Simulation summary

With ωB97M-V//ωB97X-D3(BJ), we obtain for gaseous PMe(iPr) (name: isopropyl(methyl)phosphorus) (remark: not checked against measurements) a first adiabatic ionization energy of 7.22 eV.
Calculations on a fluorine–phosphorus defect pair (F<sub>O</sub>–P<sub>Si</sub>) in α-quartz silicon(IV) oxide (charge +1, spin 1/2, about C1 symmetry, nucleus: O with 2 Si at 1.61 to 1.62 Å, 3.32 Å from the atom with the most spin) with HSE06 (remark: this charge is never the stable one) yield a ¹⁷O isotropic hyperfine coupling constant of -2.93 MHz, an anisotropic ¹⁷O hyperfine coupling constant b (A∥ = a + 2b) of -1.08 MHz, a C<sub>Q</sub>(¹⁷O) of -5.32 MHz, an asymmetry of the EFG tensor of 0.21, a net unpaired spin inside the atomic Voronoi polyhedron of 0.009 electrons and a p-projected spin magnetization within the atom's PAW sphere of 0.004 electrons.
Calculations on a freestanding (111)-oriented HfO<sub>2</sub> thin film 5 cation layers thick, cut from the ferroelectric orthorhombic Pca2_1 phase (polar axis along c, 4 O replaced by NH on each surface per 45 Å² cell) with r2SCAN on r2SCAN+rVV10 geometries (remark: not checked against measurements) yield a parent bulk phase energy with the monoclinic (P21/c) bulk set to zero of 61.7 meV per cation.
With r2SCAN+rVV10, we obtain for free-standing monolayer 1T-HfS2 with one S vacancy in the upper face (in a periodic sheet of 47 atoms) a highest filled level relative to the vacuum (upper face) of -5.13 eV and a lowest empty level relative to the vacuum (upper face) of -4.97 eV.
Calculations on the reaction Hf(NMe2)4 → Hf(NMe2)3* + NMe2* (Hf(NMe2)4 = tetrakis(dimethylamido)hafnium) at a full inhibitor layer of 1,3-dimethylimidazol-2-ylidene (bound by IMe → C5H7N2* + ½ H2; 3.8 per nm²) on bare ruthenium(0001) (1.57 nm² surface unit cell, gas-phase pressure of 10 Pa) with transition-state theory on rev-vdW-DF2//r2SCAN+rVV10 (remark: not checked against measurements; from a constrained structure, not a true saddle; the final products' energy is unknown; with estimated vibrations) yield a log10 of the net turnover frequency in s⁻¹ at 150 °C, neglecting competing reactions of -85.6, a log10 of the net turnover frequency in s⁻¹ at 250 °C, neglecting competing reactions of -70.6 and a log10 of the net turnover frequency in s⁻¹ at 350 °C, neglecting competing reactions of -60.3.
With HSE06 on r2SCAN geometries, we obtain for an In atom (bonded to 6 O; 3.56 Å from the defect) at an O vacancy holding one H (charge +1; as H on metal; the missing O was bonded to 1 In, 1 Ga and 1 Zn; nearest metals Zn at 1.9 Å, In at 2.1 Å, Ga at 2.7 Å, Zn at 3.4 Å and Zn at 3.4 Å) in low-density a-InGaZnO<sub>4</sub> model with ρ = 5.53 g·cm⁻³ (remark: such values missed their lab check, which had only other elements; a learned potential made the glass; includes a lasting rearrangement of the glass; the sign means little, as η is near 1) a ¹¹⁵In NQCC (C_Q) of -203 MHz.
With RPBE ΔSCF on r2SCAN+rVV10 geometries, we obtain for a Cl atom (bonded to Zn, and to Cu of the surface; one of 2 alike) of intact adsorbed ZnCl2 on clean (111) surface of copper (coverage = 1.14/nm2) (remark: its lab check passed, but had no case like this; at best metastable, as a reacted form is lower) a Cl 2p3/2 binding energy (referenced to the Fermi level, calibrated to one measured line) of 198.03 eV.
With r²SCAN, we obtain for Ru on W's site in amorphous W64B20N16 (mean over sites) (remark: a learned potential made the glass) a Bader charge of Ru of -0.27 e, a volume of the Bader basin of Ru of 14.8 Å^3, a magnetic moment of Ru of 0.0 μB and a nearest-neighbour distance from Ru of 2.12 Å.